Simulation summary

Calculations on trigonal CaBe$_{5}$P$_{4}$ [P$\bar{3}$m1] with PBEsol yield a mean electron mass of 0.47 electron masses.
Calculations on Na3InP2O8 [C2/m] with mTASK yield a mean electron mass of 0.75 electron masses.
Calculations on HfSn2GeO8 [Cmmm] with PBEsol yield a mean electron mass of 0.27 electron masses.
Calculations on LaSbO4 [I41/a] with r2SCAN yield a mean electron mass of 0.48 electron masses.
With r2SCAN, we obtain for monoclinic AgSbO$_{2}$ [C2/c] a mean electron mass of 0.68 electron masses.
Calculations on triclinic SnC$_{2}$N$_{2}$Se$_{2}$ [P$\bar{1}$] with rVV10 yield a mean electron mass of 1.20 electron masses.
With r2SCAN, we obtain for rhombohedral Ca$_{2}$BiNbO$_{6}$ [R$\bar{3}$] (remark: doubtful) a mean electron mass of 0.92 electron masses.
Calculations on cubic ordered Na$_{0.75}$Li$_{0.25}$H [Pm$\bar{3}$m] with PBEsol yield a mean electron mass of 0.64 electron masses.
With r2SCAN, we obtain for tetragonal LiCu$_{2}$AsS$_{4}$ [I$\bar{4}$2m] (remark: doubtful) a mean electron mass of 0.89 electron masses.
Calculations on trigonal CaAg$_{2}$S$_{2}$ [P$\bar{3}$m1] with r2SCAN yield a mean electron mass of 0.20 electron masses.
With PBEsol, we obtain for YSbO4 [I41/amd] a mean electron mass of 0.39 electron masses.
Calculations on rhombohedral LaGaCO [R$\bar{3}$m] with PBEsol yield a mean electron mass of 0.52 electron masses.
Calculations on BaMgCO3F2 [P63/m] with r2SCAN+D4 yield a mean electron mass of 1.39 electron masses.
Calculations on Mg2HgZn2Te5 [R3m] with MVS yield a mean electron mass of 0.18 electron masses.
Calculations on trigonal MgBe$_{2}$F$_{6}$ [P$\bar{3}$1m] with r2SCAN+rVV10 yield a mean electron mass of 0.59 electron masses.
Calculations on monoclinic Rb$_{6}$H$_{4}$IBr [C2/m] with HSE06 yield a mean electron mass of 0.47 electron masses.
Calculations on Ca2CN2Cl2 [C2/m] with WC yield a mean electron mass of 1.39 electron masses.
With PBEsol, we obtain for KAuO [I4/mmm] (remark: doubtful) a mean electron mass of 0.37 electron masses.
Calculations on Ag2GeMoN4 [I-4] with r2SCAN+rVV10 yield a mean electron mass of 0.67 electron masses.
Calculations on Li2TlNO4 [I-42m] with PBEsol yield a mean electron mass of 0.72 electron masses.
Calculations on LaTlS2 [R3m] with vdW-DF2 yield a mean electron mass of 2.74 electron masses.
With AK13, we obtain for CdBeSSe [P3m1] a mean electron mass of 0.47 electron masses.
With PBEsol, we obtain for BeAg₂SnS₄ [I-4, No. 82] a mean electron mass of 0.16 electron masses.
Calculations on monoclinic ordered Al$_{0.25}$In$_{0.75}$As$_{0.25}$Sb$_{0.75}$ [Cm] with EV93 yield a mean electron mass of 0.04 electron masses.
Calculations on rhombohedral CsBrCl$_{2}$ [R$\bar{3}$m] with LDA yield a mean electron mass of 0.74 electron masses.
With PBEsol, we obtain for InGa3Al2N6 [C222] a mean electron mass of 0.19 electron masses.
With PBEsol, we obtain for tetragonal Al$_{7}$NP$_{6}$ [I$\bar{4}$m2] a mean electron mass of 0.42 electron masses.
Calculations on trigonal Ag$_{2}$TeI$_{6}$ [P$\bar{3}$1m] with r2SCAN+rVV10 (remark: doubtful) yield a mean electron mass of 0.52 electron masses.
Calculations on orthorhombic NbVO$_{5}$ [Pmn2$_{1}$] with OFR2 yield a mean electron mass of 1.47 electron masses.
Calculations on YScV2O8 [I-4m2] with SG4 yield a mean electron mass of 1.10 electron masses.
Calculations on Re2As3P5 [P1] with HSE06 yield a mean electron mass of 0.25 electron masses.
With SCAN+rVV10, we obtain for tetragonal Ga$_{2}$AlBAs$_{4}$ [P$\bar{4}$2m] a mean electron mass of 0.22 electron masses.